DFT results

When the reaction [C2H2N3]H* + HfCl4 → [C2H2N3]HfCl3* + HCl at a full inhibitor layer of 1,2,4-triazole (bound by triazole → C2H3N3*; 3.8 per nm²) on clean Ru(0001) (1.57 nm² surface unit cell) is calculated with r2SCAN+rVV10 (remark: not checked against measurements; from a constrained structure, not a true saddle; the true top may be higher), the transition-state energy (relative to the separated reactants) is -0.96 eV and the activation barrier (from the adsorbed state) is 1.71 eV.
We ran r2SCAN+rVV10 on the reaction [C4H9O3P]H* + Hf(NEtMe)4 → [C4H9O3P]Hf(NEtMe)3* + HNEtMe (Hf(NEtMe)4 = tetrakis(ethylmethylamido)hafnium) at a full inhibitor layer of butylphosphonic acid (bound by BuPO3H2 + OH* → PC4H10O3* + H2O; 3.4 per nm²) on amorphous SiO₂ with 4.1 OH per 100 Å² of surface (1.45 nm² surface unit cell) (remark: not checked against measurements; one patch of a glass that a learned potential made; the slab has a lower form; the top may be a constrained point on the way into the layer) and found that its transition-state energy (relative to the separated reactants) is -0.43 eV.
When the reaction O-H* + MoCp2H2 → O-MoH2(C5H5)* + CpH (MoCp2H2 = bis(cyclopentadienyl)dihydridomolybdenum) at a full inhibitor layer of bis(dimethylamino)dimethylsilane (bound by SiMe2(NMe2)2 + H* → SiC4H12N* + C2H7N; 1.8 per nm²) on amorphous Al2O3 with 7.2 OH per nm² (1.11 nm² cell) is calculated with ωB97M-V//r2SCAN+rVV10 (remark: not checked against measurements; one patch of a glass that a learned potential made; the slab has a lower form), the transition-state energy (relative to the separated reactants) is 2.11 eV, the activation barrier (from the adsorbed state) is 2.80 eV, the shift of the transition-state energy by the inhibitor (inhibited less uninhibited surface, each at its best site) is 1.18 eV, the reaction energy (from the separated reactants to the adsorbed products) is 1.24 eV and the reaction energy (from the separated reactants to the separated products) is 1.37 eV.
When the reaction N-H* + Hf(NMe2)4 → N-Hf(NMe2)3* + HNMe2 (Hf(NMe2)4 = tetrakis(dimethylamido)hafnium) at a full inhibitor layer of dichlorodimethylsilane (bound by SiMe2Cl2 + H* → SiC2H6Cl* + HCl; 2.6 per nm²) on amorphous Si3N4 with 4.3 NH2 and 4.3 NH per nm² (1.16 nm² cell) is calculated with r2SCAN+rVV10 (remark: not checked against measurements; its edge-sharing tetrahedra may be unusually reactive; one patch of a glass that a learned potential made; the slab has a lower form), the transition-state energy (relative to the separated reactants) is 1.01 eV, the activation barrier (from the adsorbed state) is 1.78 eV, the shift of the transition-state energy by the inhibitor (inhibited less uninhibited surface, each at its best site) is 1.92 eV, the reaction energy (from the separated reactants to the adsorbed products) is 0.86 eV and the reaction energy (from the separated reactants to the separated products) is 0.33 eV.
We ran r2SCAN+rVV10 on the reaction HfCp2Me2 → Hf(C5H5)2Me* + Me* (HfCp2Me2 = bis(cyclopentadienyl)dimethylhafnium) at a full inhibitor layer of pyridine (bound by pyridine → C5H4N* + ½ H2; 4.7 per nm²), less one molecule per cell, on clean W(110) (1.48 nm² surface unit cell) (remark: not checked against measurements; an unconfirmed saddle) and found that its transition-state energy (relative to the separated reactants) is 1.01 eV, its activation barrier (from the adsorbed state) is 2.26 eV and its shift of the transition-state energy by the inhibitor (inhibited less uninhibited surface, each at its best site) is 3.41 eV.
We ran r2SCAN+rVV10 on the reaction O-[C8H11O2Si]* + Hf(NMe2)4 → O-Hf(NMe2)3* + [C8H11O2Si]NMe2* (Hf(NMe2)4 = tetrakis(dimethylamido)hafnium) at a full inhibitor layer of trimethoxy(phenyl)silane (bound by SiPh(OMe)3 + H* → SiC8H11O2* + CH4O; 2.5 per nm²) on amorphous HfO₂ with 6.7 OH per 100 Å² of surface (1.19 nm² surface unit cell) (remark: not checked against measurements; from a constrained structure, not a true saddle; one patch of a glass that a learned potential made) and found that its transition-state energy (relative to the separated reactants) is 3.44 eV and its activation barrier (from the adsorbed state) is 4.30 eV.
When the reaction RuO3(OH)* + H2 → RuHO3* + H2O on TiN(111), with a full layer of O in the places of the next N, and H on one O in three, carrying the product of O-H* + RuO4 → O* and (RuO4·H)* (0.93 nm² surface unit cell) is calculated with RPBE//r2SCAN+rVV10 (remark: not checked against measurements; a higher saddle may lie on the way; the reference surface relaxed to a lower form), the transition-state energy (relative to the separated reactants) is 0.66 eV.